DFT results

| Crystal | Case | Functional | Ge-N Wiberg bond order (bond to the leaving group) | Intrinsic atomic orbital charge on the central Ge [e] | Intrinsic atomic orbital charge on the leaving N [e] |
|---|---|---|---|---|---|
| TS2, aqueous HCl attack cleaving Ge-N in the cluster GeF$_{3}$-NHGe(OH)$_{3}$ (oxidized surface of a nitride of Ge) | 3 further explicit waters, etchant at 1 mol/L, its parts already together, associative path; at this point: H transfer | ωB97M-V/SMD//B3LYP-D4 | 0.70 | 1.67 | -1.00 |